First-principles data

[DD-RSH-CAM with spin-orbit coupling] triclinic Ge4Se3S [P-1]: theoretical excess of the smallest direct bandgap over the fundamental bandgap at the DD-RSH-CAM level = 0.00 eV
[r2SCAN] tetragonal BaAg2O4 [I4_1/a]: enthalpy of formation = -1.07 eV atom⁻¹
[r2SCAN] triclinic Al2Si2B2O5N2(PO4)(OH) [P1]: theoretical lowest direct bandgap = 4.83 eV
[B3LYP] tetragonal Zn8Be8Ge15RuN32 [P-4]: cell volume per atom = 10.5 Å³/atom